First-principles data

* F-43m GaP(110) on Pnma YScO3(100): r2SCAN+rVV10 interfacial work of separation 1.41 J/m2, minimum interfacial distance 1.93 angstrom, interface dipole barrier 1.35 eV
* R-3c Al2O3(0001) on R-3m Sr3V2O8(0001): r2SCAN+rVV10 interfacial work of separation 1.92 J/m2, minimum interfacial distance 1.79 angstrom, interface dipole barrier 2.23 eV
* Pnma NiSi(001) on I41/a CaWO4(001): r2SCAN+rVV10 with HSE06 band edges (remark: this method failed a lab check: a barrier's change between two metals on one substrate) electron injection barrier 0.856 eV, hole injection barrier 4.72 eV
* Fm-3m KF(100)/R-3m RbNdO$_{2}$(0001) interface, fit 2: r2SCAN+rVV10 with HSE06 band edges (remark: 4f levels left out) band offset VBM(KF) − VBM(RbNdO$_{2}$) -4.88 eV, band offset CBM(KF) − CBM(RbNdO$_{2}$) -1.27 eV
* Fm-3m Pt(100) deposited on P-6m2 TaN(10-11), fit 4: r2SCAN+rVV10 interfacial work of separation 5.90 J/m2, minimum interfacial distance 2.60 angstrom, contact potential difference 1.57 eV
* P6$_{3}$mc ZnO(0001)A/Fm-3m CeO$_{2}$(111) interface: r2SCAN+rVV10 with HSE06 band edges band offset VBM(ZnO) − VBM(CeO$_{2}$) 0.457 eV, band offset CBM(ZnO) − CBM(CeO$_{2}$) -0.499 eV
* junction between In$_{0.375}$Ga$_{0.625}$As$_{0.875}$Sb$_{0.125}$ and AlAsSb (Sb content 87.5%) on InP(001): HSE06 with spin–orbit coupling band offset CBM(AlAs$_{0.125}$Sb$_{0.875}$) − CBM(In$_{0.375}$Ga$_{0.625}$As$_{0.875}$Sb$_{0.125}$) 0.836 eV, band offset VBM(In$_{0.375}$Ga$_{0.625}$As$_{0.875}$Sb$_{0.125}$) − VBM(AlAs$_{0.125}$Sb$_{0.875}$) -0.161 eV, theoretical bandgap of In$_{0.375}$Ga$_{0.625}$As$_{0.875}$Sb$_{0.125}$ 0.502 eV, theoretical bandgap of AlAs$_{0.125}$Sb$_{0.875}$ 1.18 eV
* junction between GaN and InAlN (In content 6.25%) on AlN(0001): HSE06 with spin–orbit coupling band offset CBM(In$_{0.0625}$Al$_{0.9375}$N) − CBM(GaN) 0.957 eV, theoretical bandgap of GaN 3.32 eV, theoretical bandgap of In$_{0.0625}$Al$_{0.9375}$N 4.97 eV
* Hg7CdGa16O32 (P-43m): hybrid DFT (HSE06) theoretical band-gap energy 2.31 eV
* P6$_{3}$mc AlN(10-10) deposited on Cm InGa$_{3}$N$_{4}$(010) [wurtzite (11-20)], fit 2: r2SCAN+rVV10 interfacial work of separation 1.91 J/m2, minimum interfacial distance 1.88 angstrom, interface dipole barrier -0.148 eV
* P6$_{3}$/mmc Co(0001) deposited on R-3c GaF$_{3}$(0001): r2SCAN+rVV10 minimum interfacial distance 1.98 angstrom, interface dipole barrier -1.53 eV
* F-43m ZnTe(110) deposited on P6$_{3}$mc CdS(11-20), fit 2: r2SCAN+rVV10 interfacial work of separation 0.320 J/m2, minimum interfacial distance 2.32 angstrom, interface dipole barrier -0.161 eV
* P-3m1 ThCu$_{2}$P$_{2}$(10-11)/I-42m Ag$_{2}$ZnSnS$_{4}$(001) interface: r2SCAN+rVV10 with HSE06 band edges band offset VBM(ThCu$_{2}$P$_{2}$) − VBM(Ag$_{2}$ZnSnS$_{4}$) 1.11 eV, band offset CBM(ThCu$_{2}$P$_{2}$) − CBM(Ag$_{2}$ZnSnS$_{4}$) 0.137 eV
* Fm-3m Pt(111) deposited on Fm-3m CdF$_{2}$(111): r2SCAN+rVV10 (remark: this method failed a lab check: work of separation) interfacial work of separation 0.801 J/m2
* P4/mmm TiAl(110) on P42/mnm MgSb2O6(100): r2SCAN+rVV10 minimum interfacial distance 1.82 angstrom, interface dipole barrier -2.03 eV
* P63/mmc TaS2(0001) on Fm-3m Ni(111): r2SCAN+rVV10 interfacial work of separation 2.07 J/m2, minimum interfacial distance 2.12 angstrom, contact potential difference 1.09 eV
* Fm-3m Na$_{2}$S(110) deposited on P-3m1 Cs$_{2}$PtC$_{2}$(10-10): r2SCAN+rVV10 interfacial work of separation 0.228 J/m2, minimum interfacial distance 2.54 angstrom, interface dipole barrier 1.08 eV
* Ta(110)/BeAl$_{2}$O$_{4}$(100) (olivine type): r2SCAN+rVV10 equilibrium interfacial distance d$_{0}$ 2.04 angstrom
* Fm-3m CaS(100) deposited on Fm-3m ThO$_{2}$(111): r2SCAN+rVV10 interfacial work of separation 0.542 J/m2, minimum interfacial distance 2.52 angstrom, interface dipole barrier 0.217 eV
* Fm-3m CaF2(110) on Pnma Ca2GeO4(010): r2SCAN+rVV10 interfacial work of separation 1.11 J/m2, minimum interfacial distance 2.16 angstrom, interface dipole barrier -0.545 eV
* junction between In$_{0.5}$Al$_{0.125}$Ga$_{0.375}$As and In$_{0.4375}$Al$_{0.5625}$As$_{0.75}$P$_{0.25}$ on InP(001): HSE06 with spin–orbit coupling band offset CBM(In$_{0.4375}$Al$_{0.5625}$As$_{0.75}$P$_{0.25}$) − CBM(In$_{0.5}$Al$_{0.125}$Ga$_{0.375}$As) 0.586 eV, band offset VBM(In$_{0.5}$Al$_{0.125}$Ga$_{0.375}$As) − VBM(In$_{0.4375}$Al$_{0.5625}$As$_{0.75}$P$_{0.25}$) 0.260 eV, theoretical bandgap of In$_{0.5}$Al$_{0.125}$Ga$_{0.375}$As 0.825 eV, theoretical bandgap of In$_{0.4375}$Al$_{0.5625}$As$_{0.75}$P$_{0.25}$ 1.67 eV
* lanthanum nickel carbide LaNiC$_{2}$ (Amm2, orthorhombic): DFT (r2SCAN) magnetic moment 0.00 μB/atom
* Fm-3m LiCl(100)/Ia-3 Y$_{2}$O$_{3}$(110) interface, fit 2: r2SCAN+rVV10 with HSE06 band edges band offset VBM(LiCl) − VBM(Y$_{2}$O$_{3}$) -0.275 eV, band offset CBM(LiCl) − CBM(Y$_{2}$O$_{3}$) 1.94 eV
* P63mc GaN(0001)B on P63/mmc BN(0001), fit 2: r2SCAN+rVV10 minimum interfacial distance 3.14 angstrom